Simulation summary

Crystal, System, Method, Remark, Result
rutile GeO2 (P42/mnm) with Sb on 6.25% of the Ge sites (2.2×10²¹ cm⁻³), "periodic array of neutral dopants, at the undoped r2SCAN lattice, no spin-orbit coupling", LAK on r2SCAN geometries, not checked against measurements, free-electron density normalized to the dopant density (n/N_dop) 1
"substitutionally In-doped w-CdSe (P6₃mc), In_Cd at 2.78% site fraction of the Cd sublattice, 4.9×10²⁰ cm⁻³", "regular array of uncharged dopant atoms, r2SCAN+rVV10-optimized cell of the undoped host, spin-orbit effects omitted", HSE06 on r2SCAN geometries, not checked against measurements, free-electron density normalized to the dopant density (n/N_dop) 1; computed undoped host band gap 1.556 eV
selenium-doped P6₃mc InN with 1.39% substitution on the nitrogen sublattice (4.5×10²⁰ dopant atoms/cm³), "periodically doped with neutral impurities, r2SCAN cell parameters from before doping, excluding SOC", r2SCAN meta-GGA, not checked against measurements, free-electron density normalized to the dopant density (n/N_dop) 1
BAs (F-43m) at a substitutional Si doping level of 5.7×10²⁰ cm⁻³ (B-site dopant fraction x = 1.56%), "periodically doped with neutral impurities, r2SCAN cell parameters from before doping, excluding SOC", r2SCAN meta-GGA, not checked against measurements, free-electron density normalized to the dopant density (n/N_dop) 1